We ran B2GP-PLYP-D3(BJ)//ωB97X-D3(BJ) on the gas-phase dissociative electron attachment e⁻ + SiCpH → SiCp + H⁻ (remark: not checked against measurements) and found that its thermodynamic threshold (T = 0 K) is 2.55 eV. We ran B2GP-PLYP-D3(BJ)//ωB97X-D3(BJ) on OH⁻ formation from gaseous SiH2(OH) by electron-induced ion-pair dissociation, leaving SiH2⁺ (remark: not checked against measurements) and found that its thermodynamic threshold (T = 0 K) is 11.46 eV. We ran r²SCAN+rVV10 on the reaction La* + 3 F* + SiI4(g) → La vacancy + LaF2I(g) + SiFI3(g) at a top La atom (originally bonded to 9 F) on (0001) surface of LaF3 (1.33 nm² cell) (remark: this method missed its lab check on which materials etch) and found that its overall reaction energy per removed atom is 5.70 eV. We ran ωB97M-V/SMD//B3LYP-D4 on Si–Ge bond cleavage in Si(GeH3)(OH)2-GeH3 (a cluster model of SiGe) by HF2⁻ in aqueous solution (no further explicit waters, etchant at 1 mol/L, associative path) (remark: this method missed its lab check; with so few waters the separated reactants lie too high, so the etchant seems too reactive; ωB97M-V's barriers for Ge and SiGe are far above those from measured etch rates) and found that its Δ‡G at 25 °C (greatest increase from the reactants or any preceding local minimum) is 35.3 kJ/mol, its log₁₀(k_TST/s⁻¹) per bond (25 °C, [etchant] = 1 M) is 6.6 and its log k_2 (Eyring, per bond, k_2 in M⁻¹ s⁻¹, 25 °C, infinite dilution) is 7.2. We ran r2SCAN meta-GGA on ZnO (space group P6_3mc) doped with 5.9×10²⁰ cm⁻³ of Zr replacing 1.39% of the Zn atoms (periodic array of neutral dopants, at the undoped r2SCAN lattice, no spin-orbit coupling) (remark: the same calculation in HSE06 missed its lab check) and found that its calculated host band gap change from the same number of free electrons alone (jellium countercharge, no dopant atoms) is -0.025 eV, its absorption-edge upshift ΔE (undoped host + jellium, same electron concentration n) is 1.335 eV, its optical effective mass of the undoped host with the same number of electrons added in a jellium background is 0.469 m_e and its bare plasma frequency ω_p of the dopant-free host with equally many electrons in jellium is 1.86 eV. We ran DFT (PBEsol) on wurtzite-structure AlN with 25% of its cation sites occupied by Yb (stress-free, one quasi-random Al36Yb12N48 cell, single domain) (remark: not checked against measurements) and found that its piezoelectric stress constant e33 is 2.11 C/m2, its piezoelectric stress constant e31 is -0.75 C/m2, its piezoelectric stress constant e15 is -0.35 C/m2 and its effective piezoelectric stress coefficient e31,f of a clamped film is -1.83 C/m2. When an ordered monolayer of the alcohol C4H10O (R-OH → RO* + H*, R = butyl, H* on a surface anion) on bare m-WO3(001) surface (1.84 molecules per nm², 1 per cell) is calculated with rev-vdW-DF2 (remark: this kind of calculation missed its lab check; such tilts were far too large; protons moved, so the layer isn't quite the equation's product), the tail tilt angle θ from the surface normal is 61 deg. When defect complex V_O + 2 H near the heterointerface of an amorphous HfO2 film on amorphous InGa3Zn2O8 (2.0 Å into the amorphous HfO2 from interface 1) is calculated with r2SCAN meta-GGA (remark: one site in one model; the passivant doesn't stay bonded at the defect; this method missed its lab check), the d(O-H), q = +4 is 0.980 Å, the ν̃_harm(O-H), charge state +4 is 3387 cm⁻¹, the anharmonic O–H stretch-mode frequency at charge state +4 is 3110 cm⁻¹, the harmonic O-D stretch wavenumber at charge state +4 is 2466 cm⁻¹ and the anharmonic O-D stretching frequency, charge state +4 is 2320 cm⁻¹. When the reaction Hf(N(CH3)2)2N* → Hf(N(CH3)2)2* + N* on Hf/N-terminated HfN(100) is calculated with optB88-vdW//rev-vdW-DF2 (remark: this method puts whole depositions too far uphill; the program warned about an electronic state), the reaction energy with each species adsorbed separately is 2.50 eV. We ran PBEsol on rescaled r²SCAN geometries on a free-standing (100) slab, 0.43 nm thick, of trimolybdenum silicide (Mo3Si) (space group Pm-3n) (3 atomic layers, both faces Mo/Si-terminated, 300 K, current along the less conductive in-plane <100> axis) (remark: not checked against measurements) and found that its ballistic-limit G/W (chemical potential shift Δμ = -0.2 eV) is 5.61 G₀/nm, its ballistic-limit G/W (chemical potential shift Δμ = -0.1 eV) is 5.78 G₀/nm, its ballistic-limit G/W (chemical potential shift Δμ = +0.1 eV) is 5.14 G₀/nm and its ballistic-limit G/W (chemical potential shift Δμ = +0.2 eV) is 5.17 G₀/nm. We ran PBE0-D3(BJ)//ωB97X-D3(BJ) on the gas-phase dissociative ionization e⁻ + SiMeF3 → SiMeF2 + F⁺ + 2 e⁻ (remark: not checked against measurements) and found that its thermodynamic threshold (T = 0 K) is 24.21 eV. When oxygen vacancy in amorphous mixed Ga–Zn oxide, metal ratio Ga:Zn = 1:5 (150-atom sample no. 7) is calculated with DD-PBE0 + transition-state theory with r²SCAN prefactors (remark: a learned potential made the glass; not checked against measurements; corrected for the glass's own relaxation), the activation energy for defect diffusion (charge +2, 100–400 °C) is 1.50 eV and the log₁₀(D₀ / cm² s⁻¹) for charge state +2, 100–400 °C is -1.6.